Calculated properties

HSE06 predicts that the (110) surface of Mo1 N1 Zr1 (space group No. 129) (film 9.0 angstroms in thickness) has a WF of 3.66 eV.
r2SCAN predicts that Mg5 Zr4 (space group No. 139) has a V/N of 22.8 A^3/atom.
SCAN predicts that Ag4 Hg2 S5 Se3 Sn2 (space group No. 1) (remark: doubtful: it includes the strain energy of another functional's geometry) has an enthalpy of mixing ΔH_mix from the Pmn21 end members Ag2HgSnSe4 and Ag2HgSnS4 of 0.376 meV per atom.
r2SCAN+rVV10 predicts that aluminum-site iridium (11-fold site) in Al3 Pt2 (space group No. 164) (1/27 substitution) (remark: doubtful: it includes the strain energy of another functional's geometry) has a ΔE_sub of 2.87 eV.
HISS predicts that tin-site iron in thoreaulite (Ta2SnO6) (1/4 substitution) has a calculated width of the largest electronic gap close to E_F of 3.516 eV, a calculated gap between the highest occupied and lowest unoccupied levels of 3.516 eV, a cell spin magnetic moment of 4 Bohr magnetons and a largest local spin magnetic moment μ_spin of 3.516 Bohr magnetons.
MACE-MPA-0 (machine-learned potential) predicts that Cu3 Pd1 Pt2 (space group No. 123) (remark: without LO-TO splitting) has a highest-frequency Γ mode without LO–TO splitting of 207 cm-1.
MACE-MPA-0 (machine-learned potential) gives the (11-20) surface of BaPtZnIn (space group R3m) (9.0 Å film) an E_surf of 0.58 J m⁻².
HSEsol predicts that the (10-10) surface of Bi1 Pd2 (space group No. 189) (film 13.3 angstroms in thickness) has a calculated band gap E_g of 0.00 eV. When bulk Bi1 Pd2 (B8_1, P63/mmc) is measured, the band gap is 0 eV (a metal, no gap).
PBEsol predicts that carbon-site nitrogen (next to 6 Ta) in C2 Nb1 Ta1 (space group No. 166) (6.25% N-doped) has a density of states N(E) averaged over approximately E_F ± 0.4 eV of 0.330 states/eV per atom.
HSE06 gives the (11-20) surface of Br2 H1 K1 (space group No. 194) (film 7.7 angstroms in thickness) an E_surf of 0.11 J m⁻².
PBEsol predicts that the (001) surface of Rh1 Ti2 (space group No. 139) (film 4.8 angstroms in thickness) has an E_surf of 2.72 J m⁻².
PBEsol+D3(BJ) gives the (100) surface of strontium peroxide (space group No. 71) (film 18.9 angstroms in thickness) a calculated smallest direct gap of 1.919 eV.
r2SCAN gives Cu5 Pd4 (space group No. 139) a density of states N(E) averaged over approximately E_F ± 0.2 eV of 0.484 states/eV per atom.
HSEsol gives Nb substituting for W (next to 8 W) in TaW3 (space group P4/mmm) (1 in 24) a density of states N(E) averaged over approximately E_F ± 0.4 eV of 0.346 states/eV per atom.
r2SCAN+D3(BJ)-ATM predicts that a neutral rubidium vacancy in Pd1 Rb2 Se2 (space group No. 71) (pure-element reservoirs, 35-atom supercell) has an E_f of 2.80 eV.
r2SCAN gives Ca2 Ir1 La1 Sr1 (space group No. 123) a density of states N(E) averaged over approximately E_F ± 0.4 eV of 0.684 states/eV per atom.
LDA gives Si substituting for As in zircon-type ScAsO4 (space group I41/amd) (25% Si) a cell spin magnetic moment of 0.994 Bohr magnetons and a largest local spin magnetic moment μ_spin of 0.162 Bohr magnetons.
HSE06 predicts that the (110) surface of Ca5Zn4Ge (space group P4/mmm) (7.6 Å film) has a calculated band gap E_g of 0.00 eV.
r2SCAN gives the (010) surface of Mg2 O3 Zn1 (space group No. 65) (film 6.4 angstroms in thickness) a CBM depth below vacuum of 2.55 eV.
PBEsol predicts that B3 Fe1 Mn1 (space group No. 63) has a K_0 of 290 GPa.
SOGGA predicts that the (010) surface of As1 Cu1 Ga2 Se2 (space group No. 36) (film 3.4 angstroms in thickness) has an ionization energy of 5.10 eV.
LDA predicts that Au6 Ba3 Cd1 Mg3 Zn2 (space group No. 5) has a calculated band gap E_g of 0.00 eV.
HSE06 gives Ge4 Hf2 Ti3 (space group No. 14) a density of states N(E) averaged over approximately E_F ± 0.4 eV of 0.463 states/eV per atom.
PBEsol gives the (11-20) surface of Br6 Pb1 Rb1 Tl1 (space group No. 149) (film 11.3 angstroms in thickness) a CBM depth below vacuum of 5.05 eV.